Q: What does r²SCAN+U give for zinc chromium tantalum oxide (Zn₂CrTa₂O₈) [C2/c, No. 15]?
A: The calculated VBM–CBM gap is 1.00 eV.

Task: estimate the r2SCAN result for rubidium osmium fluoride (RbOsF₈) [P4/nmm, No. 129].
Answer: calculated VBM–CBM gap 1.42 eV

Q: What does r2SCAN give for Zr₄PtCu₃ intermetallic [Pmm2, No. 25]?
A: The calculated VBM–CBM gap is 0.00 eV.

Q: What does HSE06 give for CaBi₂Cu₂O₄Te₂ [I4/mmm, No. 139]?
A: The calculated VBM–CBM gap is 0.00 eV.

Q: What does HSE06 give for CuTi₂(PO₄)₃ [R3̄c, No. 167]?
A: The calculated VBM–CBM gap is 2.13 eV.

Task: estimate the HSE06 result for holmium chromium bromide (HoCrBr₆) [C2, No. 5] (remark: 4f levels left out).
Answer: calculated VBM–CBM gap 3.01 eV

Q: What does r2SCAN give for Ra2MgMoO6 [Fm-3m]?
A: The calculated VBM–CBM gap is 2.54 eV.

Q: What does HSE06 give for C₁₇H₂₀N₂ [P2₁, No. 4]?
A: The calculated VBM–CBM gap is 3.49 eV.